Simulation summary

When BaGa2Te4 in P4/nbm is calculated with r2SCAN+rVV10, the B0 is 26 GPa.